{"compound": "Rb3Ac2BiS6", "space_group": "C2/m", "system": "Bi_Ac", "method": "r²SCAN+rVV10 with HSE06 band edges", "remark": "further charges may be stable", "emission width at 300 K (hole capture at charge -4) [eV]": 0.43}
{"compound": "SbO2F", "space_group": "Cc", "system": "Mo on Sb's site", "method": "r²SCAN with HSE06 band edges", "remark": "further charges may be stable", "emission width at 300 K (hole capture at charge 0) [eV]": 0.71}
{"compound": "RbGe3As3", "space_group": "Pnma", "system": "Te_As, 4c lattice site at (0.12, 0.25, 0.42) in reduced coordinates", "method": "r²SCAN+rVV10 with HSE06 band edges", "remark": "further charges may be stable", "emission width at 300 K (hole capture at charge -1) [eV]": 0.35}
{"compound": "Ba4Ta2O9", "space_group": "P63/m", "system": "V_O, site multiplicity 6, Wyckoff letter h, frac. coords 0.47 0.05 0.25", "method": "r²SCAN with HSE06 band edges", "remark": "From another starting structure this defect rearranged the whole cell, so a lower form exists, its energies are upper limits, and its levels may be wrong", "emission width at 300 K (hole capture at charge +1) [eV]": 0.66}
{"compound": "ThNI", "space_group": "P4/nmm", "system": "Te on I's site", "method": "r²SCAN+rVV10 with HSE06 band edges", "emission width at 300 K (electron capture at charge 0) [eV]": 0.38}
{"compound": "thortveitite-type In2Si2O7", "system": "In_i", "method": "r²SCAN with HSE06 band edges", "remark": "further charges may be stable", "emission width at 300 K (hole capture at charge +1) [eV]": 0.67}
{"compound": "ordered Mg0.25Cd0.25Zn0.5Te", "space_group": "I-42m", "system": "V_Mg", "method": "r²SCAN+rVV10 with HSE06 band edges", "remark": "further charges may be stable", "emission width at 300 K (electron capture at charge -1) [eV]": 0.29}
{"compound": "Si2ON2", "space_group": "Cmc21", "system": "Fe_Si", "method": "DFT-HSE06", "emission width at 300 K (hole capture at charge -2) [eV]": 0.70}
{"compound": "MgAl2O4 spinel", "space_group": "Fd-3m", "system": "Mg_Al", "method": "DD-RSH-CAM", "remark": "further charges may be stable", "emission width at 300 K (electron capture at charge 0) [eV]": 0.88}
{"compound": "BeZnGe2As4", "space_group": "I-4", "system": "Ge vacancy, site 2b at 0 0 0.5", "method": "r²SCAN with HSE06 band edges", "remark": "further charges may be stable", "emission width at 300 K (hole capture at charge -3) [eV]": 0.17}
{"compound": "rock salt CaO", "space_group": "Fm-3m", "system": "Na_Ca", "method": "r²SCAN with HSE06 band edges", "remark": "further charges may be stable", "emission width at 300 K (electron capture at charge 0) [eV]": 0.56}
{"compound": "ordered Mg0.5Zn0.5O", "space_group": "R-3m", "system": "V_O", "method": "r²SCAN with HSE06 band edges", "remark": "further charges may be stable", "emission width at 300 K (hole capture at charge +1) [eV]": 0.61}
{"compound": "Ca3Ge2As4", "space_group": "P21/c", "system": "Sn_As, 4e site (0.49, 0.2, 0.77)", "method": "r²SCAN with HSE06 band edges", "emission width at 300 K (electron capture at charge 0) [eV]": 0.24}
{"compound": "Mg2SeS", "space_group": "R-3m", "system": "Yb on Mg's site", "method": "r²SCAN with HSE06 band edges", "emission width at 300 K (electron capture at charge +1) [eV]": 0.35}
{"compound": "tetragonal ZnP2", "system": "H_i", "method": "r²SCAN with HSE06 band edges", "emission width at 300 K (hole capture at charge -1) [eV]": 0.27}
{"compound": "In4AsP3", "space_group": "Amm2", "system": "O on P's site, site 4d at 0 0.25 0.62", "method": "r²SCAN+rVV10 with HSE06 band edges", "emission width at 300 K (hole capture at charge 0) [eV]": 0.20}
{"compound": "Ba2MgSi2O7", "space_group": "P-421m", "system": "Mg_Ba", "method": "r²SCAN with HSE06 band edges", "emission width at 300 K (electron capture at charge +1) [eV]": 0.74}
{"compound": "alpha-HfW2O8", "system": "V_O, position 4a, x/a = 0.48, y/b = 0.48, z/c = 0.48", "method": "r²SCAN with HSE06 band edges", "remark": "further charges may be stable", "emission width at 300 K (hole capture at charge +1) [eV]": 0.82}
{"compound": "BeGeN2", "space_group": "Pna21", "system": "V_Ge", "method": "r²SCAN with HSE06 band edges", "remark": "further charges may be stable", "emission width at 300 K (hole capture at charge -2) [eV]": 0.48}
{"compound": "ordered In0.125Ga0.875N", "space_group": "Cm", "system": "V_Ga, position 2a, x/a = 0.09, y/b = 0, z/c = 0.67", "method": "r²SCAN with HSE06 band edges", "remark": "further charges may be stable", "emission width at 300 K (hole capture at charge 0) [eV]": 0.53}
{"compound": "ordered BaHf0.5Ti0.5O3", "space_group": "P4mm", "system": "N_O, 1b (0.5, 0.5, 0.96)", "method": "r²SCAN with HSE06 band edges", "remark": "further charges may be stable", "emission width at 300 K (electron capture at charge 0) [eV]": 0.69}
{"compound": "AgInW2O8", "space_group": "P2/c", "system": "O vacancy, site 4g at 0.15 0.13 0.62", "method": "r²SCAN with HSE06 band edges", "remark": "further charges may be stable", "emission width at 300 K (hole capture at charge +1) [eV]": 0.62}
{"compound": "macedonite (PbTiO3)", "system": "Cr_i", "method": "DFT-HSE06", "remark": "further charges may be stable", "emission width at 300 K (electron capture at charge +3) [eV]": 0.61}
{"compound": "Ba3Y2O6", "space_group": "I4/mmm", "system": "V_O, 8g site at (0, 0.5, 0.08)", "method": "r²SCAN with HSE06 band edges", "remark": "further charges may be stable", "emission width at 300 K (hole capture at charge +1) [eV]": 0.57}